We ran r2SCAN on Rb2KInF6 (P21/c) and found that its stiffness coefficient c11 is 50.8 GPa, its stiffness coefficient c12 is 34.7 GPa, its stiffness coefficient c13 is 27.6 GPa, its stiffness coefficient c22 is 51.0 GPa, its stiffness coefficient c23 is 22.6 GPa and its stiffness coefficient c33 is 65.2 GPa. We ran r2SCAN on nickel cobalt telluride (NiCoTe6) (R-3) and found that its stiffness coefficient c11 is 117 GPa, its stiffness coefficient c12 is 32.9 GPa, its stiffness coefficient c13 is 53.0 GPa, its stiffness coefficient c33 is 113 GPa, its stiffness coefficient c44 is 12.6 GPa and its stiffness coefficient c14 is 7.6 GPa. When calcium magnesium disilicate (C2/c) is calculated with r2SCAN, the stiffness coefficient c46 is 6.0 GPa. We ran r2SCAN on ordered Sr2.5Ca2.5Mg (C2/m) and found that its stiffness coefficient c11 is 22.0 GPa, its stiffness coefficient c12 is 7.2 GPa, its stiffness coefficient c13 is 15.5 GPa, its stiffness coefficient c22 is 27.9 GPa, its stiffness coefficient c23 is 14.2 GPa and its stiffness coefficient c33 is 19.3 GPa. We ran r2SCAN on NbNi4Ru (F-43m) and found that its stiffness coefficient c11 is 403 GPa, its stiffness coefficient c12 is 164 GPa and its stiffness coefficient c44 is 127 GPa. When Pb2ZrTiO6 (R3m) is calculated with r2SCAN, the stiffness coefficient c11 is 240 GPa, the stiffness coefficient c12 is 111 GPa, the stiffness coefficient c13 is 70.8 GPa, the stiffness coefficient c33 is 200 GPa, the stiffness coefficient c44 is 16.9 GPa and the stiffness coefficient c14 is 21.8 GPa. We ran r2SCAN+rVV10 on C9H8O (P21/c) and found that its stiffness coefficient c11 is 18.7 GPa, its stiffness coefficient c12 is 7.5 GPa, its stiffness coefficient c13 is 14.3 GPa, its stiffness coefficient c22 is 15.4 GPa, its stiffness coefficient c23 is 5.0 GPa and its stiffness coefficient c33 is 42.2 GPa. When MnVF4 (Cmmm) is calculated with r2SCAN+U, the stiffness coefficient c11 is 173 GPa, the stiffness coefficient c12 is 21.3 GPa, the stiffness coefficient c13 is 78.5 GPa, the stiffness coefficient c22 is 195 GPa, the stiffness coefficient c23 is 77.5 GPa and the stiffness coefficient c33 is 185 GPa. When Co3Fe4(PO4)6 (P-1) is calculated with r2SCAN+U, the stiffness coefficient c45 is 1.4 GPa, the stiffness coefficient c46 is 1.4 GPa and the stiffness coefficient c56 is 1.7 GPa. When BaTiTeO6 (P-31c) is calculated with r2SCAN, the stiffness coefficient c11 is 209 GPa, the stiffness coefficient c12 is 104 GPa, the stiffness coefficient c13 is 52.1 GPa, the stiffness coefficient c33 is 110 GPa, the stiffness coefficient c44 is 35.2 GPa and the stiffness coefficient c15 is 17.7 GPa. When C2H7O8PSr (P21/c) is calculated with r2SCAN+rVV10, the stiffness coefficient c46 is 2.9 GPa. We ran r2SCAN+rVV10 on barium cadmium antimonide (Ba11Cd6Sb12) (C2/m) and found that its stiffness coefficient c46 is 1.6 GPa.